Relaxed structures from a DFT study of the reaction C11H26NSi* + H2 → C11H27NSi + H* at a full inhibitor layer of (dimethylamino)dimethyl(octyl)silane (bound by SiMe2(nOct)(NMe2) → SiC11H26N* + CH3*; 1.3 per nm²) on bare W(110)

They can include metastable forms and reference structures, such as a clean host or a free molecule. Learned potentials proposed many of the starting structures, and made any amorphous part.

A slab (C24H58N2Si2W84), relaxed in r2SCAN+rVV10 with the first 42 atoms held:
170
Lattice="12.9382 0 0 -5.9863 11.47 0 0 0 30" pbc="T T F"
W 3.862 0.273 6
W 11.586 0.819 6
W 6.373 1.365 6
W 1.159 1.912 6
W 8.883 2.458 6
W 3.669 3.004 6
W -1.545 3.55 6
W 6.179 4.096 6
W 0.965 4.643 6
W 8.69 5.189 6
W 3.476 5.735 6
W -1.738 6.281 6
W 5.986 6.827 6
W 0.772 7.374 6
W 8.497 7.92 6
W 3.283 8.466 6
W -1.931 9.012 6
W 5.793 9.558 6
W 0.579 10.104 6
W -4.635 10.651 6
W 3.09 11.197 6
W 0 0 8.235
W 7.724 0.546 8.235
W 2.51 1.092 8.235
W 10.235 1.639 8.235
W 5.021 2.185 8.235
W -0.193 2.731 8.235
W 7.531 3.277 8.235
W 2.317 3.823 8.235
W 10.042 4.37 8.235
W 4.828 4.916 8.235
W -0.386 5.462 8.235
W 7.338 6.008 8.235
W 2.124 6.554 8.235
W -3.09 7.101 8.235
W 4.635 7.647 8.235
W -0.579 8.193 8.235
W 7.145 8.739 8.235
W 1.931 9.285 8.235
W -3.283 9.832 8.235
W 4.441 10.378 8.235
W -0.772 10.924 8.235
W 3.863 0.279 10.478
W 11.583 0.823 10.474
W 6.386 1.352 10.465
W 1.162 1.922 10.458
W 8.888 2.464 10.477
W 3.665 3.024 10.468
W -1.533 3.567 10.483
W 6.175 4.089 10.485
W 0.959 4.642 10.477
W 8.673 5.189 10.457
W 3.477 5.739 10.47
W -1.744 6.278 10.473
W 5.978 6.817 10.493
W 0.762 7.359 10.481
W 8.505 7.921 10.464
W 3.283 8.472 10.474
W -1.927 9.025 10.473
W 5.793 9.555 10.469
W 0.588 10.104 10.468
W -4.632 10.652 10.473
W 3.09 11.202 10.465
W 0.019 0.016 12.595
W 7.706 0.523 12.629
W 2.542 1.098 12.649
W 10.27 1.626 12.626
W 5.024 2.221 12.634
W 2.371 3.835 12.598
W 7.39 6.008 12.611
W 2.15 6.572 12.616
W -3.085 7.119 12.612
W 4.616 7.641 12.637
W -0.597 8.223 12.614
W 1.901 9.275 12.626
W -0.149 2.733 12.688
W 7.58 3.274 12.654
W 10.079 4.352 12.671
W 7.131 8.766 12.668
W -3.317 9.825 12.653
W 4.463 10.389 12.65
W -0.792 10.953 12.688
W 4.878 4.93 12.83
W -0.395 5.503 12.78
C 5.344 8.933 14.348
C -2.558 11.089 14.367
H 0.403 2.213 14.644
H 2.981 0.59 14.727
H 6.393 8.984 14.748
H 4.894 9.92 14.679
H 7.322 0.762 14.841
H 8.196 3.401 14.812
H -1.501 11.122 14.753
Si 5.643 3.09 14.91
Si -1.477 4.078 14.851
H 7.38 5.496 14.962
N -0.421 5.636 15.024
H 4.818 8.184 14.971
H -3.058 10.302 14.968
N 5.329 4.92 15.082
H 8.969 1.339 15.159
H 1.443 4.721 15.282
H -2.165 6.822 15.252
H -0.627 7.715 15.342
H -5.628 11.432 15.299
C -0.29 2.671 15.409
C 7.937 1.398 15.533
C 7.46 2.845 15.454
H 1.448 6.476 15.469
H 6.261 6.769 15.511
H 11.163 1.093 15.621
C 6.476 5.702 15.559
C -1.136 6.776 15.616
H 3.348 4.61 15.714
C 0.881 5.559 15.683
H 3.888 6.288 15.793
H 1.806 10.234 15.921
C 4.191 5.25 15.954
H 0.446 3.147 16.067
C 12.041 1.479 16.157
H 3.598 2.416 16.235
H 7.952 9.25 16.228
C 0.127 0.361 16.305
C 4.678 2.303 16.345
H 9.603 4.978 16.318
H 3.427 10.753 16.305
H 4.893 1.233 16.366
H 7.593 3.351 16.419
C 10.37 4.208 16.403
H 9.877 3.253 16.586
H 6.719 5.444 16.598
H 1.073 0.786 16.668
H -1.15 6.697 16.712
C 2.406 10.72 16.704
H 0.776 5.459 16.774
H 2.314 8.077 16.771
C 7.892 0.679 16.878
H 5.725 10.246 16.86
H 4.461 5.11 17.009
H 8.566 6.954 17.048
H 11.695 1.804 17.145
C 6.672 10.677 17.208
H 6.876 0.678 17.286
H 4.985 2.723 17.309
H -1.934 4.433 17.27
H 3.92 8.477 17.348
C 7.742 9.591 17.252
H 8.52 1.219 17.599
C 2.864 8.439 17.648
H -4.257 10.028 17.616
H 6.424 7.97 17.768
C 2.383 9.855 17.954
C 8.444 7.3 18.082
C 7.379 8.39 18.111
H 6.481 11.05 18.223
H 2.939 6.439 18.429
H -3.528 7.732 18.367
H 1.361 9.811 18.354
H 3.003 10.311 18.733
H 7.139 5.703 18.765
C 2.702 7.444 18.793
H 8.858 5.326 18.903
C 8.121 6.126 18.996
H 1.648 7.416 19.096
H 7.211 8.713 19.147
H 4.631 7.802 19.711
H 8.096 6.442 20.042
C 3.578 7.759 20
H 3.318 8.72 20.446
H 3.475 6.998 20.776

A slab (C24H60N2Si2W84), relaxed in r2SCAN+rVV10 with the first 42 atoms held:
172
Lattice="12.9382 0 0 -5.9863 11.47 0 0 0 30" pbc="T T F"
W 3.862 0.273 6
W 11.586 0.819 6
W 6.373 1.365 6
W 1.159 1.912 6
W 8.883 2.458 6
W 3.669 3.004 6
W -1.545 3.55 6
W 6.179 4.096 6
W 0.965 4.643 6
W 8.69 5.189 6
W 3.476 5.735 6
W -1.738 6.281 6
W 5.986 6.827 6
W 0.772 7.374 6
W 8.497 7.92 6
W 3.283 8.466 6
W -1.931 9.012 6
W 5.793 9.558 6
W 0.579 10.104 6
W -4.635 10.651 6
W 3.09 11.197 6
W 0 0 8.235
W 7.724 0.546 8.235
W 2.51 1.092 8.235
W 10.235 1.639 8.235
W 5.021 2.185 8.235
W -0.193 2.731 8.235
W 7.531 3.277 8.235
W 2.317 3.823 8.235
W 10.042 4.37 8.235
W 4.828 4.916 8.235
W -0.386 5.462 8.235
W 7.338 6.008 8.235
W 2.124 6.554 8.235
W -3.09 7.101 8.235
W 4.635 7.647 8.235
W -0.579 8.193 8.235
W 7.145 8.739 8.235
W 1.931 9.285 8.235
W -3.283 9.832 8.235
W 4.441 10.378 8.235
W -0.772 10.924 8.235
W 3.864 0.278 10.48
W 11.579 0.819 10.469
W 6.386 1.35 10.462
W 1.163 1.922 10.46
W 8.887 2.469 10.481
W 3.664 3.023 10.475
W -1.53 3.565 10.473
W 6.176 4.085 10.491
W 0.965 4.649 10.47
W 8.669 5.19 10.454
W 3.478 5.737 10.471
W -1.744 6.275 10.474
W 5.978 6.817 10.494
W 0.759 7.358 10.481
W 8.502 7.925 10.466
W 3.284 8.472 10.472
W -1.928 9.023 10.473
W 5.794 9.556 10.474
W 0.587 10.1 10.464
W -4.633 10.656 10.481
W 3.089 11.205 10.469
W 0.018 0.035 12.609
W 7.716 0.519 12.626
W 10.272 1.624 12.631
W 5.029 2.224 12.643
W -0.162 2.735 12.614
W 2.361 3.832 12.611
W 7.382 6.004 12.611
W 2.159 6.562 12.611
W -3.104 7.126 12.604
W 4.616 7.637 12.639
W -0.598 8.216 12.614
W 1.91 9.267 12.616
W 2.531 1.099 12.673
W 7.583 3.266 12.659
W 10.085 4.372 12.673
W 7.13 8.777 12.677
W -3.323 9.827 12.664
W 4.467 10.379 12.654
W -0.799 10.957 12.668
W 4.875 4.924 12.836
W -0.382 5.485 12.779
C 5.356 8.922 14.357
C -2.528 11.089 14.366
H 3.031 0.589 14.739
H 4.89 9.896 14.694
H -1.466 11.1 14.742
H 6.404 8.984 14.766
H 8.328 0.852 14.947
Si 5.611 3.096 14.937
H 10.304 1.717 14.987
H 8.214 3.115 15.016
Si -1.845 4.557 15.019
H 7.402 5.412 14.97
N -0.402 5.755 15.012
H 4.837 8.157 14.967
H -3.032 10.306 14.969
H -0.274 2.603 15.147
N 5.333 4.928 15.085
H -1.722 7.42 15.061
H 6.6 0.682 15.182
H 0.018 7.819 15.162
H 1.137 4.375 15.442
H 6.338 6.748 15.492
C -0.761 7.102 15.477
C 7.493 1.154 15.619
C 7.364 2.684 15.584
C 6.508 5.673 15.561
H 1.59 6.087 15.565
H 3.327 4.698 15.669
H 12.184 0.255 15.755
C -1.092 2.988 15.786
C 0.797 5.358 15.762
H 3.943 6.345 15.785
C 4.194 5.293 15.94
H 2.381 10.189 15.915
H 1.437 1.563 15.963
C 10.818 1.884 15.96
H 3.522 2.529 16.24
H 9.495 6.158 16.156
H 4.595 11.253 16.295
C 11.363 0.543 16.425
H 4.754 1.291 16.426
C 4.591 2.369 16.364
C 9.994 5.223 16.415
H -3.253 8.626 16.488
H 0.754 10.091 16.535
H 10.021 2.222 16.631
H 7.462 3.114 16.59
H 9.219 4.486 16.634
H 6.737 5.421 16.605
H -0.833 7.139 16.572
H -5.2 10.351 16.601
H 1.584 1.509 16.692
H -0.625 3.222 16.751
H 0.594 5.348 16.843
H 2.813 7.976 16.762
C 1.765 10.435 16.793
C 7.736 0.48 16.965
H 4.434 5.132 16.999
H 4.906 2.805 17.318
H -2.362 5.373 17.331
H 8.684 0.816 17.397
H 1.226 7.861 17.486
C -3.229 8.695 17.579
H 6.95 0.775 17.672
C 2.261 8.152 17.696
C -5.17 10.309 17.697
H 7.633 8.162 17.803
H -2.544 9.507 17.845
C 11.817 0.507 17.878
H -2.812 7.762 17.959
C 2.287 9.648 17.987
H 5.691 9.833 17.97
H -4.465 11.089 18.009
H -0.369 1.283 18.063
H 4.885 7.387 18.137
C -4.623 8.956 18.131
H 3.309 9.976 18.211
C 6.394 10.615 18.281
H 10.961 0.753 18.518
H 2.651 6.203 18.495
C 2.82 7.246 18.788
H 1.688 9.865 18.881
C 4.304 7.455 19.062
H -4.605 8.909 19.226
H 6.458 10.552 19.374
H 4.501 8.435 19.498
H 2.251 7.395 19.713
H 4.692 6.704 19.754

A slab (C24H60N2Si2W84), relaxed in r2SCAN+rVV10 with the first 42 atoms held:
172
Lattice="12.9382 0 0 -5.9863 11.47 0 0 0 30" pbc="T T F"
W 3.862 0.273 6
W 11.586 0.819 6
W 6.373 1.365 6
W 1.159 1.912 6
W 8.883 2.458 6
W 3.669 3.004 6
W -1.545 3.55 6
W 6.179 4.096 6
W 0.965 4.643 6
W 8.69 5.189 6
W 3.476 5.735 6
W -1.738 6.281 6
W 5.986 6.827 6
W 0.772 7.374 6
W 8.497 7.92 6
W 3.283 8.466 6
W -1.931 9.012 6
W 5.793 9.558 6
W 0.579 10.104 6
W -4.635 10.651 6
W 3.09 11.197 6
W 0 0 8.235
W 7.724 0.546 8.235
W 2.51 1.092 8.235
W 10.235 1.639 8.235
W 5.021 2.185 8.235
W -0.193 2.731 8.235
W 7.531 3.277 8.235
W 2.317 3.823 8.235
W 10.042 4.37 8.235
W 4.828 4.916 8.235
W -0.386 5.462 8.235
W 7.338 6.008 8.235
W 2.124 6.554 8.235
W -3.09 7.101 8.235
W 4.635 7.647 8.235
W -0.579 8.193 8.235
W 7.145 8.739 8.235
W 1.931 9.285 8.235
W -3.283 9.832 8.235
W 4.441 10.378 8.235
W -0.772 10.924 8.235
W 3.863 0.279 10.478
W 11.582 0.819 10.467
W 6.388 1.354 10.467
W 1.161 1.922 10.462
W 8.887 2.467 10.479
W 3.663 3.023 10.471
W -1.531 3.565 10.475
W 6.173 4.087 10.491
W 0.964 4.647 10.471
W 8.668 5.187 10.459
W 3.477 5.737 10.471
W -1.745 6.277 10.473
W 5.979 6.815 10.495
W 0.76 7.36 10.478
W 8.502 7.924 10.467
W 3.285 8.471 10.472
W -1.928 9.024 10.472
W 5.794 9.555 10.472
W 0.588 10.103 10.466
W -4.634 10.655 10.48
W 3.088 11.202 10.465
W 0.016 0.033 12.608
W 7.719 0.511 12.638
W 10.281 1.623 12.606
W 5.012 2.221 12.636
W -0.168 2.743 12.641
W 2.363 3.831 12.603
W 7.384 6.004 12.616
W 2.159 6.565 12.613
W -3.102 7.124 12.602
W 4.619 7.634 12.64
W -0.595 8.223 12.614
W 1.91 9.266 12.618
W 4.467 10.378 12.647
W 2.531 1.094 12.667
W 7.586 3.266 12.674
W 10.094 4.361 12.686
W 7.13 8.773 12.674
W -3.32 9.827 12.66
W -0.798 10.956 12.672
W 4.88 4.924 12.833
W -0.387 5.5 12.764
C 5.35 8.921 14.356
C -2.524 11.081 14.375
H 8.36 3.175 14.744
H 4.875 9.892 14.691
H -1.46 11.1 14.747
H 3.021 0.566 14.765
H 8.555 0.933 14.762
H 6.392 8.987 14.771
H -0.083 2.491 14.938
Si 5.694 3.083 14.893
H 6.818 0.709 15.005
Si -1.722 4.445 14.995
H 7.416 5.455 14.976
N -0.407 5.794 14.989
H 4.828 8.152 14.961
H -3.013 10.274 14.959
N 5.366 4.897 15.087
H -1.924 7.28 15.112
H -0.244 7.905 15.084
H 12.277 0.153 15.317
H 2.094 2.561 15.349
C 7.702 1.22 15.43
H 10.408 1.674 15.431
C 7.525 2.735 15.358
H 1.274 4.599 15.374
H 1.562 6.347 15.461
H 6.308 6.742 15.527
C -0.904 7.094 15.456
C 6.515 5.673 15.574
C -0.793 2.929 15.68
H 3.374 4.573 15.684
C 0.851 5.543 15.698
H 3.924 6.243 15.826
H 2.69 10.276 15.786
C 4.218 5.199 15.958
H 2.001 2.669 16.087
C 11.229 1.805 16.156
H -4.943 10.268 16.172
C 11.918 0.455 16.316
H 7.688 3.215 16.33
H 9.545 5.855 16.278
H 1.042 10.162 16.339
C 4.929 2.296 16.447
H 5.144 1.225 16.453
H 3.854 2.412 16.526
H -0.141 3.242 16.503
C 10.155 4.973 16.483
H 6.756 5.409 16.613
H -0.893 7.148 16.553
H 2.989 8.076 16.65
C 2.036 10.527 16.633
H 5.192 11.167 16.609
C 7.98 0.572 16.782
H 9.483 4.159 16.758
H 0.695 5.531 16.787
H -2.902 8.941 16.822
H 0.863 1.212 17
H 4.474 5.027 17.011
H 10.754 2.106 17.097
H 8.93 0.935 17.186
C -5.076 10.557 17.224
C 0.162 0.417 17.271
H 5.392 2.73 17.34
H -2.145 5.181 17.35
H -3.115 11.403 17.396
H 7.203 0.861 17.5
H 1.474 7.941 17.515
C 2.514 8.272 17.622
H 7.255 9.765 17.682
H 5.173 7.512 17.767
H -0.942 10.166 17.769
C -2.933 9.313 17.855
C 2.52 9.776 17.862
C -3.709 10.624 17.892
H 3.532 10.118 18.109
H -0.166 0.632 18.296
H -0.975 8.522 18.415
H -3.471 8.552 18.432
C -1.516 9.471 18.39
H 3.018 6.379 18.497
C 3.211 7.439 18.693
C 4.718 7.67 18.75
H 1.892 10.016 18.729
H -3.82 10.948 18.935
H 4.96 8.688 19.06
H -1.526 9.872 19.407
H 5.201 6.99 19.454
H 2.767 7.653 19.671

A slab (C24H58N2Si2W84), relaxed in r2SCAN+rVV10 with the first 42 atoms held:
170
Lattice="12.9382 0 0 -5.9863 11.47 0 0 0 30" pbc="T T F"
W 3.862 0.273 6
W 11.586 0.819 6
W 6.373 1.365 6
W 1.159 1.912 6
W 8.883 2.458 6
W 3.669 3.004 6
W -1.545 3.55 6
W 6.179 4.096 6
W 0.965 4.643 6
W 8.69 5.189 6
W 3.476 5.735 6
W -1.738 6.281 6
W 5.986 6.827 6
W 0.772 7.374 6
W 8.497 7.92 6
W 3.283 8.466 6
W -1.931 9.012 6
W 5.793 9.558 6
W 0.579 10.104 6
W -4.635 10.651 6
W 3.09 11.197 6
W 0 0 8.235
W 7.724 0.546 8.235
W 2.51 1.092 8.235
W 10.235 1.639 8.235
W 5.021 2.185 8.235
W -0.193 2.731 8.235
W 7.531 3.277 8.235
W 2.317 3.823 8.235
W 10.042 4.37 8.235
W 4.828 4.916 8.235
W -0.386 5.462 8.235
W 7.338 6.008 8.235
W 2.124 6.554 8.235
W -3.09 7.101 8.235
W 4.635 7.647 8.235
W -0.579 8.193 8.235
W 7.145 8.739 8.235
W 1.931 9.285 8.235
W -3.283 9.832 8.235
W 4.441 10.378 8.235
W -0.772 10.924 8.235
W 3.863 0.278 10.477
W 11.583 0.822 10.473
W 6.386 1.353 10.466
W 1.162 1.922 10.458
W 8.888 2.464 10.477
W 3.665 3.025 10.469
W -1.533 3.567 10.481
W 6.174 4.089 10.486
W 0.96 4.643 10.477
W 8.671 5.189 10.457
W 3.478 5.739 10.471
W -1.745 6.278 10.473
W 5.978 6.817 10.494
W 0.762 7.359 10.481
W 8.504 7.922 10.464
W 3.283 8.472 10.475
W -1.927 9.025 10.473
W 5.793 9.555 10.47
W 0.588 10.104 10.468
W -4.633 10.652 10.473
W 3.089 11.203 10.465
W 0.019 0.016 12.596
W 7.705 0.521 12.628
W 2.541 1.098 12.649
W 10.27 1.626 12.623
W 5.022 2.222 12.634
W 2.372 3.835 12.598
W 7.391 6.008 12.611
W 2.151 6.571 12.617
W -3.086 7.118 12.611
W 4.616 7.64 12.639
W -0.598 8.222 12.614
W 1.901 9.275 12.627
W -0.15 2.733 12.682
W 7.581 3.273 12.662
W 10.081 4.352 12.671
W 7.132 8.766 12.669
W -3.317 9.824 12.653
W 4.463 10.389 12.652
W -0.793 10.953 12.685
W 4.881 4.932 12.833
W -0.391 5.502 12.776
C 5.347 8.933 14.349
C -2.559 11.093 14.364
H 0.367 2.219 14.645
H 2.977 0.589 14.728
H 6.396 8.982 14.75
H 4.898 9.92 14.685
H 8.238 3.387 14.785
H -1.507 11.115 14.762
H 7.266 0.76 14.865
Si 5.666 3.092 14.899
Si -1.499 4.092 14.856
H -3.07 10.298 14.948
H 7.376 5.511 15.004
N -0.409 5.63 15.014
H 4.823 8.179 14.968
H 8.937 1.29 15.098
N 5.333 4.911 15.096
H -2.138 6.831 15.241
H 1.442 4.69 15.275
H -0.593 7.714 15.33
H -5.69 11.415 15.284
C -0.331 2.674 15.408
C 7.487 2.847 15.428
C 7.925 1.389 15.519
H 1.47 6.448 15.467
H 6.239 6.77 15.543
H 11.117 1.093 15.606
C 6.465 5.705 15.593
C -1.109 6.778 15.603
H 3.35 4.556 15.695
C 0.89 5.536 15.675
H 3.859 6.242 15.805
H 2.941 10.524 15.941
C 4.178 5.208 15.957
C 11.994 1.478 16.145
H 0.404 3.137 16.078
H 3.647 2.341 16.226
H 1.242 10.258 16.206
C 0.091 0.37 16.287
C 4.731 2.268 16.335
H 9.613 5.031 16.346
H 7.923 9.238 16.254
H 4.987 1.206 16.354
H 7.625 3.36 16.388
C 10.37 4.249 16.422
H 1.037 0.829 16.598
H 9.865 3.302 16.612
H 6.697 5.449 16.637
H -2.677 8.724 16.643
H -1.122 6.701 16.699
H 3.116 8.247 16.673
C 2.143 10.673 16.681
H 0.78 5.435 16.766
C 7.933 0.701 16.882
H 5.732 10.26 16.937
H 4.434 5.06 17.014
H 11.648 1.796 17.135
C 6.689 10.705 17.237
H 5.021 2.696 17.3
H -1.92 4.463 17.28
C 7.769 9.621 17.273
H -3.496 10.992 17.279
H 7.005 0.895 17.43
H 1.532 8.031 17.377
H 8.749 1.114 17.489
H -1.059 10.414 17.525
C 2.546 8.38 17.603
C -2.73 9.045 17.69
C -3.825 10.096 17.817
H 5.167 7.499 17.867
H 7.421 8.771 17.87
C 2.483 9.87 17.925
H -0.593 8.794 18.042
C -1.368 9.559 18.134
H 6.536 11.109 18.246
H -3.004 8.153 18.267
H 3.443 10.217 18.324
H 2.955 6.455 18.466
C 3.164 7.506 18.691
H 1.738 10.045 18.711
C 4.671 7.698 18.822
H -3.934 10.395 18.867
H 4.927 8.718 19.113
H -1.39 9.889 19.176
H 5.1 7.025 19.568
H 2.677 7.714 19.65

A slab (C13H33NSiW84), relaxed in r2SCAN+rVV10 with the first 42 atoms held:
132
Lattice="12.9382 0 0 -5.9863 11.47 0 0 0 30" pbc="T T F"
W 3.862 0.273 6
W 11.586 0.819 6
W 6.373 1.365 6
W 1.159 1.912 6
W 8.883 2.458 6
W 3.669 3.004 6
W -1.545 3.55 6
W 6.179 4.096 6
W 0.965 4.643 6
W 8.69 5.189 6
W 3.476 5.735 6
W -1.738 6.281 6
W 5.986 6.827 6
W 0.772 7.374 6
W 8.497 7.92 6
W 3.283 8.466 6
W -1.931 9.012 6
W 5.793 9.558 6
W 0.579 10.104 6
W -4.635 10.651 6
W 3.09 11.197 6
W 0 0 8.235
W 7.724 0.546 8.235
W 2.51 1.092 8.235
W 10.235 1.639 8.235
W 5.021 2.185 8.235
W -0.193 2.731 8.235
W 7.531 3.277 8.235
W 2.317 3.823 8.235
W 10.042 4.37 8.235
W 4.828 4.916 8.235
W -0.386 5.462 8.235
W 7.338 6.008 8.235
W 2.124 6.554 8.235
W -3.09 7.101 8.235
W 4.635 7.647 8.235
W -0.579 8.193 8.235
W 7.145 8.739 8.235
W 1.931 9.285 8.235
W -3.283 9.832 8.235
W 4.441 10.378 8.235
W -0.772 10.924 8.235
W 3.864 0.275 10.475
W 11.582 0.817 10.473
W 6.383 1.356 10.467
W 1.159 1.919 10.46
W 8.882 2.461 10.472
W 3.664 3.023 10.473
W -1.545 3.555 10.472
W 6.174 4.089 10.486
W 0.965 4.648 10.475
W 8.683 5.186 10.476
W 3.478 5.738 10.473
W -1.735 6.285 10.472
W 5.982 6.817 10.493
W 0.769 7.374 10.474
W 8.504 7.922 10.463
W 3.287 8.471 10.477
W -1.926 9.02 10.477
W 5.794 9.557 10.473
W 0.588 10.106 10.469
W -4.632 10.652 10.478
W 3.088 11.203 10.462
W 0.017 0.041 12.619
W 7.71 0.528 12.628
W 10.274 1.634 12.617
W 5.019 2.217 12.632
W -0.189 2.719 12.641
W 2.352 3.838 12.633
W 10.065 4.361 12.623
W 7.367 6.022 12.617
W 2.138 6.59 12.632
W -3.075 7.101 12.627
W 4.612 7.639 12.637
W -0.58 8.177 12.633
W 1.907 9.283 12.623
W 2.525 1.09 12.668
W 7.558 3.292 12.678
W -0.378 5.472 12.66
W 7.138 8.767 12.671
W -3.309 9.811 12.655
W 4.468 10.399 12.651
W -0.784 10.949 12.674
W 4.857 4.935 12.833
H 0.637 4.072 13.72
C 5.355 8.954 14.338
C -2.526 11.075 14.355
H 3.005 0.554 14.748
H 8.239 3.528 14.749
H 4.898 9.916 14.711
H -1.472 11.101 14.746
H 6.386 8.967 14.78
H 7.471 0.849 14.878
Si 5.671 3.087 14.904
H 4.793 8.165 14.883
H -3.022 10.261 14.927
N 5.146 4.856 15.108
H 9.09 1.512 15.151
H 7.114 5.657 15.211
C 7.525 2.96 15.413
C 8.061 1.534 15.541
H 3.121 4.347 15.482
C 6.16 5.711 15.748
H 3.521 6.047 15.734
H 5.828 6.748 15.759
C 3.886 5.024 15.863
H 2.294 10.413 15.94
H 5.123 1.135 16.336
H 3.734 2.217 16.265
C 4.821 2.183 16.337
H 7.655 3.513 16.352
H 3.81 11.124 16.441
H 6.331 5.395 16.786
H 3.042 8.301 16.849
C 2.774 10.96 16.764
C 8.082 0.849 16.905
H 4.045 4.825 16.93
H 7.068 0.728 17.299
H 5.124 2.616 17.296
H 4.535 8.966 17.491
H 8.628 1.476 17.62
C 3.485 8.758 17.742
C 2.771 10.082 18.005
H 1.737 9.881 18.314
H 3.909 6.827 18.571
H 3.248 10.613 18.836
C 3.434 7.759 18.895
H 2.389 7.511 19.109
H 5.15 8.545 19.964
C 4.116 8.253 20.165
H 3.605 9.12 20.585
H 4.132 7.478 20.933

A molecule (C11H27NSi), relaxed in r2SCAN+rVV10:
40
C11H27NSi
Si -1.664 2.8 -1.421
C -2.127 3.265 0.326
H -1.74 4.248 0.599
H -3.215 3.297 0.42
H -1.76 2.54 1.056
C 2.619 -4.467 3.009
C 2.466 -3.278 2.07
C 1.013 -2.983 1.723
C 0.843 -1.793 0.787
C -0.611 -1.5 0.439
C -0.776 -0.308 -0.495
C -2.231 0.004 -0.826
C -2.398 1.122 -1.859
H 2.092 -4.292 3.95
H 3.666 -4.663 3.245
H 2.202 -5.373 2.563
H 2.915 -2.388 2.525
H 3.026 -3.462 1.147
H 0.563 -3.872 1.265
H 0.45 -2.801 2.646
H 1.291 -0.904 1.247
H 1.407 -1.973 -0.136
H -1.175 -1.318 1.362
H -1.061 -2.387 -0.021
H -0.306 0.57 -0.038
H -0.224 -0.493 -1.425
H -2.756 0.274 0.098
H -2.714 -0.912 -1.188
H -1.968 0.805 -2.818
H -3.464 1.287 -2.062
C 0.62 2.725 -2.929
N 0.043 2.928 -1.618
C 1.024 2.885 -0.56
H 1.4 3.469 -3.133
H 1.076 1.729 -3.035
H -0.144 2.827 -3.703
H 0.557 3.053 0.41
H 1.784 3.664 -0.705
H 1.552 1.919 -0.519
H -2.277 3.756 -2.392

A slab (C13H33NSiW84), relaxed in r2SCAN+rVV10 with the first 42 atoms held:
132
Lattice="12.9382 0 0 -5.9863 11.47 0 0 0 30" pbc="T T F"
W 3.862 0.273 6
W 11.586 0.819 6
W 6.373 1.366 6
W 1.159 1.912 6
W 8.883 2.458 6
W 3.669 3.004 6
W -1.545 3.55 6
W 6.18 4.096 6
W 0.966 4.643 6
W 8.69 5.189 6
W 3.476 5.735 6
W -1.738 6.281 6
W 5.986 6.827 6
W 0.772 7.374 6
W 8.497 7.92 6
W 3.283 8.466 6
W -1.931 9.012 6
W 5.793 9.558 6
W 0.579 10.104 6
W -4.635 10.651 6
W 3.09 11.197 6
W 0 0 8.235
W 7.724 0.546 8.235
W 2.51 1.092 8.235
W 10.235 1.639 8.235
W 5.021 2.185 8.235
W -0.193 2.731 8.235
W 7.531 3.277 8.235
W 2.317 3.823 8.235
W 10.042 4.37 8.235
W 4.828 4.916 8.235
W -0.386 5.462 8.235
W 7.338 6.008 8.235
W 2.124 6.554 8.235
W -3.09 7.1 8.235
W 4.635 7.647 8.235
W -0.579 8.193 8.235
W 7.145 8.739 8.235
W 1.931 9.285 8.235
W -3.283 9.832 8.235
W 4.442 10.378 8.235
W -0.772 10.924 8.235
W 3.862 0.276 10.477
W 11.582 0.817 10.474
W 6.383 1.354 10.468
W 1.158 1.92 10.463
W 8.882 2.461 10.472
W 3.662 3.021 10.471
W -1.545 3.557 10.474
W 6.176 4.087 10.487
W 0.966 4.65 10.473
W 8.683 5.184 10.476
W 3.481 5.737 10.47
W -1.735 6.285 10.471
W 5.983 6.815 10.492
W 0.77 7.374 10.471
W 8.502 7.922 10.463
W 3.286 8.47 10.476
W -1.929 9.022 10.475
W 5.793 9.555 10.474
W 0.586 10.104 10.468
W -4.635 10.654 10.477
W 3.087 11.2 10.461
W 0.006 0.04 12.618
W 7.709 0.523 12.627
W 10.264 1.608 12.612
W 5.022 2.211 12.632
W 2.342 3.837 12.613
W 10.066 4.356 12.646
W 7.374 6.014 12.615
W 2.128 6.567 12.631
W -3.079 7.113 12.626
W 4.61 7.631 12.637
W -0.59 8.181 12.63
W 1.899 9.269 12.623
W 2.517 1.107 12.67
W -0.181 2.719 12.651
W 7.569 3.282 12.676
W -0.37 5.479 12.651
W 7.131 8.768 12.67
W -3.318 9.821 12.653
W 4.459 10.383 12.653
W -0.789 10.947 12.677
W 4.871 4.931 12.829
H -1.182 4.148 13.753
C 5.35 8.944 14.341
C -2.534 11.08 14.353
H 4.891 9.909 14.708
H -1.476 11.099 14.741
H 3.004 0.559 14.751
H 8.222 3.5 14.76
H 6.385 8.965 14.774
H 7.464 0.832 14.862
Si 5.658 3.077 14.911
H 4.796 8.161 14.901
H -3.029 10.266 14.925
N 5.155 4.854 15.103
H 9.077 1.486 15.19
H 7.137 5.621 15.21
C 7.506 2.934 15.426
C 8.039 1.506 15.55
H 3.118 4.384 15.469
C 6.179 5.7 15.738
H 3.55 6.074 15.727
H 5.867 6.743 15.732
C 3.895 5.045 15.854
H 2.179 10.366 15.937
H 5.053 1.138 16.341
C 4.778 2.194 16.34
H 3.692 2.256 16.261
H 7.645 3.485 16.366
H 3.711 11.033 16.452
H 6.337 5.394 16.781
C 2.668 10.898 16.765
C 8.012 0.805 16.904
H 4.047 4.84 16.921
H 2.826 8.222 16.866
H 6.987 0.707 17.276
H 5.086 2.619 17.301
H 4.346 8.836 17.495
H 8.559 1.408 17.639
C 3.291 8.671 17.753
C 2.627 10.022 18.007
H 1.586 9.862 18.313
H 3.631 6.731 18.601
H 3.121 10.538 18.838
C 3.206 7.688 18.917
H 2.152 7.492 19.146
H 4.969 8.402 19.959
C 3.924 8.164 20.174
H 3.461 9.061 20.588
H 3.909 7.4 20.953
